anatase TiO2 (I4_1/amd, #141), nitrogen-for-oxygen substitution, M_tot = 1 μ_B at q = 0, M_tot = 0 μ_B at q = -1
functional: HSE06 + one-dimensional multiphonon theory
remark: one charge is never the lowest (negative U); the host also self-traps holes; other routes probably dominate; such values missed their lab check badly, and real capture can be far faster
σp (direct multiphonon, 300 K, q = -1): 3.4e-15 cm²
σp (direct multiphonon, 150 K, q = -1): 5.5e-15 cm²
σp (direct multiphonon, 450 K, q = -1): 3e-15 cm²
hole capture coefficient Cp at room temperature by direct multiphonon capture, initial charge state -1: 3.3e-08 cm³/s
local Arrhenius activation energy of the cross-section for capturing a hole at charge -1, near 300 K: -0.01 eV

zinc-blende ZnS (F-43m, #216), nitrogen-for-sulfur substitution, M_tot = 1 μ_B at q = 0, M_tot = 0 μ_B at q = -1
functional: r²SCAN + one-dimensional multiphonon theory with HSE06 coupling
remark: one vibration describes it poorly; one charge would lose its carrier to a band; other routes probably dominate; such values missed their lab check badly, and real capture can be far faster
direct multiphonon electron capture cross-section at room temperature, charge state 0: 7.3e-24 cm²

zircon-type HfSiO4, manganese-for-hafnium substitution, M_tot = 5 μ_B at q = +2, M_tot = 4 μ_B at q = +1
functional: HISS + one-dimensional multiphonon theory with HSE06 coupling
remark: the spin is unsure; one vibration describes it poorly; the carrier changes its orbital on the way; from an extrapolated curve; such values missed their lab check badly, and real capture can be far faster
σp (direct multiphonon, 300 K, q = +1): 7.6e-22 cm²

wurtzite AlN (P63mc), C on N's site next to a vacancy of Al, net spin 0 μB at charge 0 and 1 μB at charge -1, in a metastable form at charge 0
functional: DD-r²SCAN + one-dimensional multiphonon theory with HSE06 coupling
remark: one charge is never the lowest (negative U); the same atoms are lower as another defect; a lower electronic state was found; the carrier changes its orbital on the way; other routes probably dominate; such values missed their lab check badly, and real capture can be far faster
σp (direct multiphonon, 300 K, q = -1): 3.1e-15 cm²

monoclinic HfO2 (P2_1/c, #14), silicon-for-hafnium substitution next to a tungsten-for-hafnium substitution, net magnetization 2 μB (q = -2), 1 μB (q = -3), metastable geometry for q = -2
functional: r²SCAN + one-dimensional multiphonon theory with HSE06 coupling
remark: the pair isn't bound at some charges; one charge would lose its carrier to a band; such values missed their lab check badly, and real capture can be far faster
direct multiphonon electron capture cross-section at room temperature, charge state -2: 8.2e-21 cm²

ordered Hf0.5Zr0.5O2 (Pc, #7), oxygen interstitial, M_tot = 1 μ_B at q = -1, M_tot = 0 μ_B at q = -2
functional: HSE06 + one-dimensional multiphonon theory
remark: one charge is never the lowest (negative U); such values missed their lab check badly, and real capture can be far faster
direct multiphonon electron capture cross-section at room temperature, charge state -1: 2.7e-23 cm²
direct multiphonon electron capture cross-section at 450 K, charge state -1: 9.8e-22 cm²
Cn (300 K, direct multiphonon capture, defect charge q = -1 before capture): 2.4e-16 cm³/s
Eσ for electron capture near 300 K, initial charge state q = -1: 0.22 eV

GaN, fluorine-for-nitrogen substitution next to a manganese-for-gallium substitution, M_tot = 4 μ_B at q = 0, M_tot = 5 μ_B at q = -1
functional: r²SCAN + one-dimensional multiphonon theory with HSE06 coupling
remark: one charge is never the lowest (negative U); may be a broken-symmetry spin state; it has rearranged away from the named sites; such values missed their lab check badly, and real capture can be far faster
direct multiphonon electron capture cross-section at room temperature, charge state 0: 5.8e-18 cm²

α-Al2O3, indium-for-aluminum substitution, M_tot = 1 μ_B at q = +1, M_tot = 0 μ_B at q = 0
functional: HISS + one-dimensional multiphonon theory with HSE06 coupling
remark: from an extrapolated curve; other routes probably dominate; such values missed their lab check badly, and real capture can be far faster
σp (direct multiphonon, 300 K, q = 0): 4e-18 cm²